Task: estimate the r²SCAN+U result for LiAlCr$_2$V$_2$O$_8$ (space group #44).
Answer: magnetic moment 0.14 μB per atom

Task: estimate the DFT (r2SCAN) result for Rb2Ba22Si8O39 (space group P4/m).
Answer: magnetic moment 0.00 μB per atom

Q: What does hybrid DFT (HSE06) give for Al$_2$TeO$_6$ (space group #136)?
A: The magnetic moment is 0.00 μB per atom.

Q: What does DFT (r2SCAN) give for Fe$_2$B$_3$ (space group #194) (remark: the magnetic order is undecided)?
A: The magnetic moment is 0.00 μB per atom.